Simulation summary

Sr3Bi2 (R-3) by r2SCAN+rVV10 => bulk modulus 30 GPa
Ca₂GaAlO₅ (#46) by r2SCAN => shear modulus of elasticity 77.5 GPa, Young's modulus (Y) 198 GPa, lateral contraction ratio ν 0.28, ρ_calc 4.11 g/cm^3, incompressibility K 149 GPa, universal elastic anisotropy index 0.54
potassium triselenide (#36) by r2SCAN + spin-orbit coupling => spin-splitting energy ΔE (VB) 11 meV, energy separation of the spin-split conduction bands 0.00 meV
ZrPd₆Cu (#123) by r2SCAN => Im ε_inter at ħω = 3 eV 18, Im ε_inter at ħω = 5 eV 6.4